Task: estimate the r²SCAN result for the 193Ir Mössbauer spectrum of Y3MgIr2PtZn2 (Amm2).
Answer: chemical isomer shift of Ir relative to iridium metal 2.10 mm/s

Q: What does r²SCAN give for the 193Ir Mössbauer spectrum of Ti4IrIn (C2/m)?
A: The chemical isomer shift of Ir relative to iridium metal is 1.62 mm/s.

Task: estimate the r²SCAN result for the 193Ir Mössbauer spectrum of Y2MnIr2 (Immm).
Answer: chemical isomer shift of Ir relative to iridium metal 1.81 mm/s

Task: estimate the r²SCAN result for the 193Ir Mössbauer spectrum of ScIrO4 (P21/c).
Answer: chemical isomer shift of Ir relative to iridium metal -0.20 mm/s

Q: What does r²SCAN give for the 193Ir Mössbauer spectrum of CaIrGaSn (Cmc21)?
A: The chemical isomer shift of Ir relative to iridium metal is 0.30 mm/s.

Q: What does r²SCAN give for the 193Ir Mössbauer spectrum of MgIrPtIn (F-43m)?
A: The chemical isomer shift of Ir relative to iridium metal is -1.04 mm/s and the ΔEQ(Ir) is 0.00 mm/s.

Task: estimate the r²SCAN result for the 193Ir Mössbauer spectrum of Ir2ZnB (P63/mmc).
Answer: chemical isomer shift of Ir relative to iridium metal -0.38 mm/s

Q: What does r²SCAN give for the 193Ir Mössbauer spectrum of Y3IrAl3SnGe (P-6)?
A: The chemical isomer shift of Ir relative to iridium metal is 0.74 mm/s.

Q: What does r²SCAN give for the 193Ir Mössbauer spectrum of W2RhIr (Pmm2)?
A: The chemical isomer shift of Ir relative to iridium metal is 1.04 mm/s.

Task: estimate the r²SCAN result for the 193Ir Mössbauer spectrum of Y2Rh3Ir2B4 (Fmmm).
Answer: chemical isomer shift of Ir relative to iridium metal -0.27 mm/s

Q: What does r²SCAN give for the 193Ir Mössbauer spectrum of BiIrSe (P213)?
A: The chemical isomer shift of Ir relative to iridium metal is -0.97 mm/s.

Q: What does r²SCAN give for the 193Ir Mössbauer spectrum of IrGe (P63/mmc)?
A: The chemical isomer shift of Ir relative to iridium metal is -0.14 mm/s.

Q: What does r²SCAN give for the 193Ir Mössbauer spectrum of Fe3Rh4Ir (Pmma)?
A: The chemical isomer shift of Ir relative to iridium metal is 0.86 mm/s.

Q: What does r²SCAN give for the 193Ir Mössbauer spectrum of NbIrP (P-62m)?
A: The chemical isomer shift of Ir relative to iridium metal is -0.38 mm/s.

Q: What does r²SCAN give for the 193Ir Mössbauer spectrum of La3Mg3Ir2Pd (P-62m)?
A: The chemical isomer shift of Ir relative to iridium metal is 2.34 mm/s.

Task: estimate the r²SCAN result for the 193Ir Mössbauer spectrum of La3Mg3Ir2Au (P-62m).
Answer: chemical isomer shift of Ir relative to iridium metal 2.24 mm/s

Q: What does r²SCAN give for the 193Ir Mössbauer spectrum of WRuIr2 (Cmcm)?
A: The chemical isomer shift of Ir relative to iridium metal is 0.79 mm/s.

Task: estimate the r2SCAN+rVV10 result for the 193Ir Mössbauer spectrum of La8Ir3Te4Se (R-3m).
Answer: chemical isomer shift of Ir relative to iridium metal 3.57 mm/s

Q: What does r²SCAN give for the 193Ir Mössbauer spectrum of CrMnIr2 (P4/mmm)?
A: The chemical isomer shift of Ir relative to iridium metal is 1.01 mm/s.

Q: What does r2SCAN+rVV10 give for the 193Ir Mössbauer spectrum of C17H19IrOS (P-1)?
A: The chemical isomer shift of Ir relative to iridium metal is -0.62 mm/s.

Task: estimate the r2SCAN+rVV10 result for the 193Ir Mössbauer spectrum of Ir3AuBi8 (R-3).
Answer: chemical isomer shift of Ir relative to iridium metal -0.54 mm/s

Q: What does r²SCAN give for the 193Ir Mössbauer spectrum of Dy7Ir2Te2 (Imm2)?
A: The chemical isomer shift of Ir relative to iridium metal is 2.46 mm/s.

Q: What does r²SCAN give for the 193Ir Mössbauer spectrum of Sc2IrAl (P4/mmm)?
A: The chemical isomer shift of Ir relative to iridium metal is 1.39 mm/s.

Q: What does r²SCAN give for the 193Ir Mössbauer spectrum of Ir2CrAl (P4/mmm)?
A: The chemical isomer shift of Ir relative to iridium metal is 0.38 mm/s.